First-principles data

## V₂Pt₃Pd (No. 65), (010) slab, 11.4 Å film
DFT (PBEsol) results
mean nearest-neighbour distance: 2.669 Å
geometric slab thickness excluding atomic radii: 9.554 Å
min. internuclear distance: 2.596 Å

## Ga₃Al₃As₅Sb (No. 6)
r2SCAN meta-GGA results
a-axis length: 7.048 Å
lattice constant b: 4.069 Å
c-axis lattice parameter: 9.966 Å

## Al₆PAs₅ (No. 115), neutral interstitial Al (Alᵢ), 48-atom cell, from the pure elements
revTPSS results
remark: doubtful: it includes the strain energy of another functional's geometry
defect formation energy: 3.63 eV

## ordered InTe₀.₅Se₀.₅ (No. 186)
evGW0@r2SCAN results
theoretical E_gap: 1.17 eV

## ordered Mg₀.₃₇₅Cd₀.₂₅Zn₀.₃₇₅O (No. 6), neutral Cd vacancy defect (v_{Cd}) (site 2 of 2), 32-atom cell
HLE16 results
net spin magnetic moment per cell: 2 μB
highest spin moment of any atom: 0.679 μB

## CdZn₂O₃ (No. 4), neutral interstitial O (Oᵢ), 24-atom cell
CAM-B3LYP results
theoretical largest Eg near the Fermi energy: 5.209 eV
theoretical energy of the lowest unoccupied state relative to the highest occupied state: 5.209 eV

## EuPdGe3 (I4mm), (100) surface, 4.4 Å film
HISS results
electronic density of states near the Fermi level (within about 0.2 eV): 0.238 states/eV per atom
spin polarization ratio near the Fermi energy: 29.67 %
highest spin moment of any atom: 7.000 μB

## Tl2Cu2SnSe4 (Fmm2), (110) surface, 4.0 Å film
HSE06 hybrid DFT results
surface energy: 0.19 J/m2

## ordered GaTe₀.₁₂₅Se₀.₆₂₅S₀.₂₅ (No. 1), neutral Te antisite on the Ga site (Te_{Ga}) (site 6 of 8), 32-atom cell, from the pure elements
N12 results
remark: doubtful: it includes the strain energy of another functional's geometry
defect formation energy: 2.63 eV

## BaAl₂Ti₂O₈ (No. 147), (10-11) slab, 12.3 Å film
HSEsol+SOC results
VBM depth below vacuum: 7.57 eV

## MgTiCu₄ (No. 123), neutral Ti vacancy defect (v_{Ti}), 24-atom cell
r2SCAN meta-GGA results
average displacement of first-nearest-neighbor atoms away from the defect site: -0.145 Å
largest atomic shift in the host crystal: 0.212 Å

## ScHfP₂ (No. 166)
optB86b-vdW results
electronic density of states near the Fermi level (within about 0.2 eV): 0.360 states/eV per atom
mean Fermi velocity ⟨vF⟩: 6.701 10⁵ m/s

## Co3Pt4Ni (I4/mmm), (100) surface, 7.5 Å film
DFT (PBEsol) results
surface energy: 2.55 J/m2

## LiNbO3-type ZnSnO₃ (No. 161)
HSE06@PBE results
theoretical E_gap: 3.06 eV
experiment: band gap 3.4 eV

## BaSr4Ca (P4/mmm), (101) surface, 13.3 Å film
BEEF-vdW results
remark: doubtful: it includes the strain energy of another functional's geometry
surface energy: 0.42 J/m2

## InSn₃Bi (No. 11)
HSE06 hybrid DFT results
remark: doubtful: it includes the strain energy of another functional's geometry
formation energy: 0.13 eV/atom